a free-standing (111) film of 6 cation layers cut from polar orthorhombic (Pca21) HfO2, polar axis c, with 1 × (OH⁻ added on the positive face and H⁺ added on the negative face), doped with 1 Si for Hf per 45 Å² cell, dopants in the outermost cation layer at the polarization's positive face / one-shot HSE06 on r2SCAN+rVV10 orbitals and geometries (remark: the same calculation in r2SCAN+rVV10 missed its lab check) / Si segregation energy relative to the slab centre (negative if favourable) -1.380 eV per Si
unsupported (-111) nanosheet comprising 6 cationic layers of m-ZrO2 (P21/c), with 2 H2O taken up on each face, doped with 1 Si for Zr per 44 Å² cell, dopants in the second cation layer / r2SCAN on r2SCAN+rVV10 geometries (remark: the same calculation in r2SCAN+rVV10 missed its lab check) / Si segregation energy relative to the slab centre (negative if favourable) -0.478 eV per Si